hexagonal PtNi(11-20) slab (P-6m2, #187), 6.7 Å film / AM05 (remark: doubtful: it includes the strain energy of another functional's geometry) / surface energy 2.55 J/m^2
tetragonal In₄Ba(100) slab (I4/mmm, #139), 4.9 Å film / DFT (PBEsol) / surface energy 0.62 J/m^2
vanadium(IV) oxide(R), (100) slab, 11.5 Å film / PET-OMat-S (machine-learned potential) / surface energy 1.03 J/m^2
MoSi2-type PdTi₂(100) slab, 7.7 Å film / DFT (PBEsol) / surface energy 2.39 J/m^2
monoclinic Al₂In₃PAs₄(010) slab (Cm, #8), 6.3 Å film / DFT (PBE) / surface energy 0.60 J/m^2
perovskite sodium metaantimonate(100) slab, 8.2 Å film / DFT (PBEsol) / surface energy 1.23 J/m^2
Ru (Fm-3m), (001) surface, 9.4 Å film / DFT (PBEsol) / surface energy 3.43 J/m^2
trigonal AlGaNP(11-20) slab (P3m1, #156), 8.9 Å film / SevenNet-0 (machine-learned potential) / surface energy 0.41 J/m^2
δ-tungsten mononitride(11-20) slab (P-6m2, #187), 4.3 Å film / MACE-MPA-0 (machine-learned potential) / surface energy 2.29 J/m^2
trigonal Ga₃PAsSb(11-20) slab (P3m1, #156), 8.2 Å film / MACE-MPA-0 (machine-learned potential) / surface energy 0.46 J/m^2
trigonal GaInSb₂(11-20) slab (P3m1, #156), 8.9 Å film / DFT (LDA) / surface energy 0.47 J/m^2
rhombohedral silver hydrogen difluoride(10-10) slab (R-3m, #166), 7.8 Å film / PBE+D4 (remark: doubtful: it includes the strain energy of another functional's geometry) / surface energy 0.39 J/m^2